We ran DFT-r2SCAN on Pd2TeSeS2 [P21, No. 4] (at 8 GPa) and found that its mean density of states in a window of roughly ±0.4 eV centred on EF is 0.524 states/eV per atom. We ran DFT-HSE06 on Ge2Si [P3m1] and found that its calculated minimum direct band gap is 1.095 eV. When a sheet of WTe2 (+2% biaxial strain in its plane) is calculated with DFT-PBEsol, the average distance from each atom to its closest neighbor is 2.725 Å, the separation of the outermost nuclei along the surface normal is 3.571 Å, the smallest first-neighbour distance of tellurium is 2.725 Å and the first-shell Te bond distance (max.) is 2.725 Å. When Sn2GeSiO8 [C2, No. 5] (uniaxial [100] strain of -3%) is calculated with MACE-MPA-0 (machine-learned potential), the atomic volume is 17.8 Å^3/atom. When zincblende MgSe [F-43m, No. 216] is calculated with DFT-PBEsol, the modulus of rigidity (Hill average) is 14.96 GPa, the E_Hill is 40.66 GPa, the total energy per atom referenced to the wurtzite (B4) structure is 5.80 meV per atom and the Poisson's ratio (Voigt–Reuss–Hill average) is 0.359. When Tl6VNbO8 [Amm2] (+1.6% biaxial strain in the (001) plane, other dimensions held) is calculated with DFT-PBE, the E_strain is 0.705 meV per atom and the mean biaxial stress (tension positive) is 0.645 GPa. When GeSb2Te4 [R3m, No. 160] is calculated with rev-vdW-DF2, the atomic volume is 31.2 Å^3/atom. We ran DFT-PBEsol on Ni4YLuSi4 [C2/m, No. 12] (biaxially strained by +1.5% in the (001) plane) and found that its first-shell Si bond distance (max.) is 2.407 Å and its out-of-plane strain normal to (001) is -1.081 %. When a 2D sheet of MoWSe4 is calculated with DFT-PBE, the average distance from each atom to its closest neighbor is 2.543 Å, the separation of the outermost nuclei along the surface normal is 3.349 Å, the a-axis lattice constant is 3.319 Å, the b lattice parameter is 5.750 Å and the mean Se-site bond distance (CN = 3) is 2.544 Å. We ran PET-OMat-S (machine-learned potential) on Ni and found that its modulus of rigidity (Hill average) is 93.12 GPa, its E_Hill is 242.9 GPa, its C11 is 283.6 GPa, its C12 is 168.2 GPa and its C44 is 128.4 GPa. Measurements on it find a shear modulus of 76 GPa (fcc), a Young's modulus of 200 GPa (fcc), a C11 of 250 GPa (rounded values), a C12 of 150 GPa (fcc, single crystal, 300 K) and a C44 of 124.7 GPa (fcc). We ran DFT-PBEsol on a 2D sheet of Bi3SbSe6 and found that its E_vac − E_VBM is 5.76 eV. When ScAlN2 [P3m1] is calculated with DFT-r2SCAN (remark: doubtful), the hole conductivity effective mass (directional harmonic mean) is 7.609 m₀.